Computed values

PBEsol + Boltzmann transport with a constant mean free path run on LaMgSi2 (space group I4_1/amd, #141), relaxed using the r2SCAN functional (remark: the same calculation in r2SCAN missed its lab check; so anisotropic that a polycrystal's value can lie far from the mean) finished: effective carrier density derived from the magnitude of the averaged Hall coefficient at 295 K = 2.06 ×10²² cm⁻³, Hall mobility μ_H at 295 K per nanometer of mean free path = 0.932 cm² V⁻¹ s⁻¹
HSE06 + Boltzmann transport with a constant mean free path run on BaAu2 (space group P6/mmm), r2SCAN structure (remark: the same calculation in r2SCAN missed its lab check) finished: effective carrier density derived from the magnitude of the averaged Hall coefficient at 295 K = 0.872 ×10²² cm⁻³, Hall mobility μ_H at 295 K per nanometer of mean free path = 3.02 cm² V⁻¹ s⁻¹
r2SCAN with spin–orbit coupling + Boltzmann transport with a constant mean free path run on θ-CuGa2 (space group P4/mmm), r2SCAN structure (remark: the same calculation in r2SCAN missed its lab check) finished: effective carrier density derived from the magnitude of the averaged Hall coefficient at 295 K = 52.2 ×10²² cm⁻³, Hall mobility μ_H at 295 K per nanometer of mean free path = 0.119 cm² V⁻¹ s⁻¹
r2SCAN with spin–orbit coupling + Boltzmann transport with a constant mean free path run on B7WY3 (space group Cmcm, #63), r2SCAN-relaxed structure, a < c < b (remark: the same calculation in r2SCAN missed its lab check) finished: effective carrier density derived from the magnitude of the averaged Hall coefficient at 295 K = 0.203 ×10²² cm⁻³, Hall mobility μ_H at 295 K per nanometer of mean free path = 4.28 cm² V⁻¹ s⁻¹
r2SCAN with spin–orbit coupling + Boltzmann transport with a constant mean free path run on LaPd2Si2 (space group I4/mmm), r2SCAN structure (remark: the same calculation in r2SCAN missed its lab check) finished: effective carrier density derived from the magnitude of the averaged Hall coefficient at 295 K = 10.7 ×10²² cm⁻³, Hall mobility μ_H at 295 K per nanometer of mean free path = 0.476 cm² V⁻¹ s⁻¹
LAK + Boltzmann transport with a constant mean free path run on Pd2Si3Y3 (space group Cmcm, #63), r2SCAN-relaxed structure, a < b < c (remark: the same calculation in r2SCAN missed its lab check; so anisotropic that a polycrystal's value can lie far from the mean) finished: effective carrier density derived from the magnitude of the averaged Hall coefficient at 295 K = 1.38 ×10²² cm⁻³, Hall mobility μ_H at 295 K per nanometer of mean free path = 1.38 cm² V⁻¹ s⁻¹
r2SCAN + Boltzmann transport with a constant mean free path run on Nb2Se (space group C2/m, #12), r2SCAN-relaxed structure, b < c < a (remark: this method missed its lab check) finished: effective carrier density derived from the magnitude of the averaged Hall coefficient at 295 K = 0.995 ×10²² cm⁻³, Hall mobility μ_H at 295 K per nanometer of mean free path = 2.45 cm² V⁻¹ s⁻¹
r2SCAN with spin–orbit coupling + Boltzmann transport with a constant mean free path run on Au3LiSn4 (space group P6_3mc, #186), relaxed using the r2SCAN functional (remark: the same calculation in r2SCAN missed its lab check; so anisotropic that a polycrystal's value can lie far from the mean) finished: effective carrier density derived from the magnitude of the averaged Hall coefficient at 295 K = 3.05 ×10²² cm⁻³, Hall mobility μ_H at 295 K per nanometer of mean free path = 0.988 cm² V⁻¹ s⁻¹
LAK + Boltzmann transport with a constant mean free path run on PbPd3 (space group Pm-3m, #221), relaxed using the r2SCAN functional (remark: the same calculation in r2SCAN missed its lab check) finished: effective carrier density derived from the magnitude of the averaged Hall coefficient at 295 K = 0.145 ×10²² cm⁻³, Hall mobility μ_H at 295 K per nanometer of mean free path = 8.08 cm² V⁻¹ s⁻¹
LAK + Boltzmann transport with a constant mean free path run on Si3Y5 (space group P6_3/mcm, #193), relaxed using the r2SCAN functional (remark: the same calculation in r2SCAN missed its lab check) finished: effective carrier density derived from the magnitude of the averaged Hall coefficient at 295 K = 0.398 ×10²² cm⁻³, Hall mobility μ_H at 295 K per nanometer of mean free path = 3.72 cm² V⁻¹ s⁻¹
PBEsol + Boltzmann transport with a constant mean free path run on B19 WIr (space group Pmma), r2SCAN structure, axes b < a < c (remark: the same calculation in r2SCAN missed its lab check) finished: effective carrier density derived from the magnitude of the averaged Hall coefficient at 295 K = 4.33 ×10²² cm⁻³, Hall mobility μ_H at 295 K per nanometer of mean free path = 1.92 cm² V⁻¹ s⁻¹
r2SCAN with spin–orbit coupling + Boltzmann transport with a constant mean free path run on Ga6La (space group P4/nbm, #125), relaxed using the r2SCAN functional (remark: the same calculation in r2SCAN missed its lab check; so anisotropic that a polycrystal's value can lie far from the mean) finished: effective carrier density derived from the magnitude of the averaged Hall coefficient at 295 K = 0.699 ×10²² cm⁻³, Hall mobility μ_H at 295 K per nanometer of mean free path = 3.06 cm² V⁻¹ s⁻¹
r2SCAN + Boltzmann transport with a constant mean free path run on CPV3 (space group Cmcm, #63), r2SCAN-relaxed structure, a < c < b (remark: this method missed its lab check; so anisotropic that a polycrystal's value can lie far from the mean) finished: effective carrier density derived from the magnitude of the averaged Hall coefficient at 295 K = 3.06 ×10²² cm⁻³, Hall mobility μ_H at 295 K per nanometer of mean free path = 1.78 cm² V⁻¹ s⁻¹
PBEsol + Boltzmann transport with a constant mean free path run on Bi3Sr (space group Pm-3m, #221), relaxed using the r2SCAN functional (remark: the same calculation in r2SCAN missed its lab check; without dispersion, so weakly bound layers or chains may lie too far apart) finished: effective carrier density derived from the magnitude of the averaged Hall coefficient at 295 K = 4.28 ×10²² cm⁻³, Hall mobility μ_H at 295 K per nanometer of mean free path = 1.11 cm² V⁻¹ s⁻¹
PBEsol + Boltzmann transport with a constant mean free path run on Ba2Nb5O9 (space group P4/mmm, #123), relaxed using the r2SCAN functional (remark: the same calculation in r2SCAN missed its lab check; so anisotropic that a polycrystal's value can lie far from the mean) finished: effective carrier density derived from the magnitude of the averaged Hall coefficient at 295 K = 1.76 ×10²² cm⁻³, Hall mobility μ_H at 295 K per nanometer of mean free path = 1.25 cm² V⁻¹ s⁻¹
r2SCAN + Boltzmann transport with a constant mean free path run on La4RuCd (space group F-43m), r2SCAN structure (remark: this method missed its lab check; the bands' parts of the mean Hall coefficient nearly cancel, so unequal scattering could change even its sign) finished: effective carrier density derived from the magnitude of the averaged Hall coefficient at 295 K = 20.9 ×10²² cm⁻³, Hall mobility μ_H at 295 K per nanometer of mean free path = 0.0785 cm² V⁻¹ s⁻¹